When polar orthorhombic (Pca21) HfO$_{2}$ with Gd on 12.5% of the cation sites and compensating vacancies on 3.12% of the O sites (zero stress, one Hf$_{28}$Gd$_{4}$O$_{62}$ special quasirandom structure (SQS)) is calculated with HSE06 hybrid DFT (remark: not checked against measurements; 4f levels left out), the calculated bandgap energy (counting any defect levels) is 5.4 eV. When charge-compensated Al/Y co-doped polar orthorhombic Hf$_{0.5}$Zr$_{0.5}$O$_{2}$ (Pca2_1) with Al on 3.12% and Y on 3.12% of cation sites and vacancies on 1.56% of O sites (zero stress, one Hf$_{15}$Zr$_{15}$AlYO$_{63}$ special quasirandom structure (SQS)) is calculated with HSE06 on r2SCAN+rVV10 geometries (remark: not checked against measurements), the calculated bandgap energy (counting any defect levels) is 5.3 eV.